## Al5P4Sb (Imm2)
PBEsol results
remark: without LO-TO splitting
maximum zone-center phonon frequency (no LO-TO splitting): 437 cm⁻¹

## Cs4ZnSb2 (R-3m), on the lattice of Fr4ZnSb2
PBEsol results
remark: without LO-TO splitting
maximum zone-center phonon frequency (no LO-TO splitting): 272 cm⁻¹

## L10 iron platinum (P4/mmm, #123), +1% uniaxial strain along [100]
PET-OMat-S (machine-learned potential) results
remark: without LO-TO splitting
maximum zone-center phonon frequency (no LO-TO splitting): 218 cm⁻¹

## GaIn₃As₄ (Pmn2₁, #31)
PBEsol results
remark: without LO-TO splitting
maximum zone-center phonon frequency (no LO-TO splitting): 244 cm⁻¹

## AuAlSe₂ (I4̄2d, #122), on the lattice of AgAlSe2
r2SCAN results
remark: without LO-TO splitting
maximum zone-center phonon frequency (no LO-TO splitting): 344 cm⁻¹

## Zr3S2Se4 (P3m1)
rVV10 results
remark: without LO-TO splitting
maximum zone-center phonon frequency (no LO-TO splitting): 304 cm⁻¹

## BaMgAu₂Al₂ (P3̄m1, #164)
PET-MAD-S 1.6 (machine-learned potential) results
remark: without LO-TO splitting
maximum zone-center phonon frequency (no LO-TO splitting): 302 cm⁻¹

## calcium metaphosphate (C2/m, #12)
PBEsol results
remark: without LO-TO splitting
maximum zone-center phonon frequency (no LO-TO splitting): 1246 cm⁻¹

## Ge₃Si₅ (R3m, #160), +0.8% uniaxial strain along [0001]
HSE06 results
remark: without LO-TO splitting
maximum zone-center phonon frequency (no LO-TO splitting): 501 cm⁻¹

## Sr₄ZnS₅ (I4/mmm, #139)
PBEsol results
remark: without LO-TO splitting
maximum zone-center phonon frequency (no LO-TO splitting): 370 cm⁻¹

## MgCoNi₂C (P4/mmm, #123)
PET-OMat-S (machine-learned potential) results
remark: without LO-TO splitting
maximum zone-center phonon frequency (no LO-TO splitting): 620 cm⁻¹

## Nb₅Ag (P4/mmm, #123)
PBEsol results
remark: without LO-TO splitting
maximum zone-center phonon frequency (no LO-TO splitting): 229 cm⁻¹

## CsKLi₄AsP (Pmm2, #25), on the lattice of CsRbLi4AsP
HSE06 results
remark: without LO-TO splitting
maximum zone-center phonon frequency (no LO-TO splitting): 455 cm⁻¹

## Y3FeSb (Pm-3m)
HSE06 results
remark: without LO-TO splitting
maximum zone-center phonon frequency (no LO-TO splitting): 156 cm⁻¹

## Cs4H3F (I4/mmm)
PBEsol results
remark: without LO-TO splitting
maximum zone-center phonon frequency (no LO-TO splitting): 592 cm⁻¹

## Mg₂CdZnSe₄ (R3m, #160)
PBEsol results
remark: without LO-TO splitting
maximum zone-center phonon frequency (no LO-TO splitting): 319 cm⁻¹

## K₂GaAlO₄ (P2/m, #10)
r2SCAN results
remark: without LO-TO splitting
maximum zone-center phonon frequency (no LO-TO splitting): 595 cm⁻¹

## molybdenum (Fddd, #70)
PBEsol results
remark: without LO-TO splitting
maximum zone-center phonon frequency (no LO-TO splitting): 233 cm⁻¹

## RhCuTe₄ (P2/m, #10), -0.8% uniaxial strain along [100]
PBEsol results
remark: without LO-TO splitting
maximum zone-center phonon frequency (no LO-TO splitting): 212 cm⁻¹

## Al₂B₃N₄As (Imm2, #44)
PBEsol results
remark: without LO-TO splitting
maximum zone-center phonon frequency (no LO-TO splitting): 959 cm⁻¹

## Na₆S₂Se (I4/mmm, #139)
LDA results
remark: without LO-TO splitting
maximum zone-center phonon frequency (no LO-TO splitting): 271 cm⁻¹

## Cu₂CdSnSeTe₃ (Cm, #8), +3% uniaxial strain along [010], other dimensions held
MACE-MPA-0 (machine-learned potential) results
remark: without LO-TO splitting
maximum zone-center phonon frequency (no LO-TO splitting): 180 cm⁻¹

## SrAgGa (Imm2, #44)
PBEsol results
remark: without LO-TO splitting
maximum zone-center phonon frequency (no LO-TO splitting): 160 cm⁻¹

## ZrNbCN (P4/mmm, #123)
r2SCAN results
remark: without LO-TO splitting
maximum zone-center phonon frequency (no LO-TO splitting): 577 cm⁻¹